Calculated properties

HSE06 gives AlYO3 (010) [Pmc2_1] (11.3 Å thin film) a calculated lowest direct bandgap of 5.149 eV.